Na₃Ni₂CoO₆ [C2/m] | r2SCAN+U | net spin moment 0.0 μB per atom
GdLuCu₂Ge₂ [P3m1] | r2SCAN | net spin moment 0.0 μB per atom
AgNiF₂ [R3̄m] | r2SCAN+U+rVV10 | net spin moment 0.5 μB per atom
CsCuMn2Cl8 [P-3] | r2SCAN+U+rVV10 | net spin moment 0.7 μB per atom
Rb₂CuCl₄·2H₂O [P4₂/mnm] | r2SCAN+U | net spin moment 0.1 μB per atom
La₅Fe₂Al₃ [Cmcm] | r2SCAN | net spin moment 0.0 μB per atom
Sr₆GaRu₂O₁₂ [C2/m] | r2SCAN | net spin moment 0.2 μB per atom
K₃Bi₃PuS₈ [R3̄m] | r2SCAN+rVV10 | net spin moment 0.0 μB per atom
InVF₃ [Pm3̄m] | r2SCAN+U | net spin moment 0.0 μB per atom
KEuMo₂O₈ [P1̄] | r2SCAN | net spin moment 0.5 μB per atom
NaOsO4 [I41/a] | r2SCAN | net spin moment 0.0 μB per atom
PbNiIn2O6 [R3] | r2SCAN+U | net spin moment 0.0 μB per atom
BiCoVO₅ [P1̄] | r2SCAN+U | net spin moment 0.0 μB per atom
Li₂PaRuO₆ [R3̄] | r2SCAN | net spin moment 0.0 μB per atom
ScNi₈ [I4/mmm] | r2SCAN | net spin moment 0.5 μB per atom
Ni(N₂H₅)₂(SO₄)₂ [P1̄] | r2SCAN+U+rVV10 | net spin moment 0.0 μB per atom
Ti5Rh4Ir [P4/mmm] | r2SCAN | net spin moment 0.1 μB per atom
Mn₂RhCu [Pmm2] | r2SCAN | net spin moment 0.0 μB per atom
EuNp(PO₄)₂ [P1̄] | r2SCAN+U | net spin moment 0.8 μB per atom
CsPuP₂S₇ [P2₁/c] | r2SCAN+rVV10 | net spin moment 0.5 μB per atom
UGeTe4 [Cmc21] | r2SCAN+rVV10 | net spin moment 0.0 μB per atom
La₂Co₄Ge₃Sb [P4mm] | r2SCAN | net spin moment 0.0 μB per atom
HfNiRuGa [F4̄3m] | r2SCAN | net spin moment 0.1 μB per atom
Y₃Co₃Ni [Cmcm] | r2SCAN | net spin moment 0.0 μB per atom
Sc₂Co₃Ir [R3̄m] | r2SCAN | net spin moment 0.7 μB per atom
Ba₄SrPa₃O₁₂ [Im3̄m] | r2SCAN | net spin moment 0.0 μB per atom
β-Ni₂P₂O₇ | r2SCAN+U | net spin moment 0.0 μB per atom
Ag₄CuF₆ [P4/mnc] | r2SCAN | net spin moment 0.1 μB per atom
TlBa₂LaCu₂O₇ [Pmm2] | r2SCAN | net spin moment 0.0 μB per atom
Cr₄GaGeC₂ [P6̄m2] | r2SCAN | net spin moment 0.0 μB per atom
Li₂CrTiSe₄ [P2/m] | r2SCAN | net spin moment 0.5 μB per atom
NiCrO₄ [Cmcm] | r2SCAN+U | net spin moment 0.0 μB per atom